Simulation summary

Within r2SCAN+rVV10, a neutral vacancy on the Al sublattice (V(Al)) (site 2 of 3) in CoPtNi3Al3 (Pm) (supercell of 24 atoms) is found to have a N(E) within ~0.4 eV of E_F of 0.685 states/eV per atom.

Within LDA, the CrMoCN (11-20) surface (P3m1) (8.3-Å-thick slab) (remark: doubtful: it includes the strain energy of another functional's geometry) is found to have a surface energy per unit area of 2.9 J m-2.